Computed values

In4AlP4As in I-4m2, Zn substituting for In (next to 4 P), 5% Zn
functional: PBEsol
calculated widest gap near the Fermi level: 0.749 eV
calculated gap between filled and empty levels: 0.000 eV

rinneite (FeNaK3Cl6), Cs atom occupying a K lattice site, 1 in 12
functional: HSE06
remark: doubtful: the cells may differ in a second way, such as a distortion that only some of them made, so their differences needn't come from the stated change
calculated widest gap near the Fermi level: 3.879 eV
calculated gap between filled and empty levels: 3.879 eV

HFeO2 in P1
functional: HISS
calculated widest gap near the Fermi level: 4.380 eV
calculated gap between filled and empty levels: 4.380 eV
largest spin moment on one atom: 4.192 μB
measured: HFeO2 (α (goethite), Pnma): ordered moment 4 μB (for Fe)

FeSi2 in Cmce, Cd substituting for Si (site 2 of 2), 3.12% Cd
functional: HSE06
calculated widest gap near the Fermi level: 0.450 eV
calculated gap between filled and empty levels: 0.446 eV
net spin moment of the cell: 1.992 μB
largest spin moment on one atom: 1.960 μB
measured: undoped FeSi2 (Cmce): band gap 0.87 eV (direct, optical absorption)

TiMgF6 in Fm-3m
functional: HISS
calculated widest gap near the Fermi level: 7.887 eV
calculated gap between filled and empty levels: 7.887 eV

Zn2HgCd3Se6 in Cm
functional: PBEsol
calculated widest gap near the Fermi level: 0.357 eV
calculated gap between filled and empty levels: 0.357 eV

BiSeO in I4/mmm, S substituting for Se, 1 in 10
functional: HSE06
calculated widest gap near the Fermi level: 1.083 eV
calculated gap between filled and empty levels: 1.083 eV

In6TeS2Se3 in Cm, neutral In-site vacancy (site 2 of 6), 36-atom cell
functional: HSE06+D3(BJ)
calculated widest gap near the Fermi level: 1.482 eV
calculated gap between filled and empty levels: 0.000 eV